Simulation summary

orthorhombic Sr2Au2Sb(010) surface (space group Immm), 9.9 Å film / mBEEF (remark: doubtful: it includes the strain energy of another functional's geometry) / surface energy 0.39 J/m2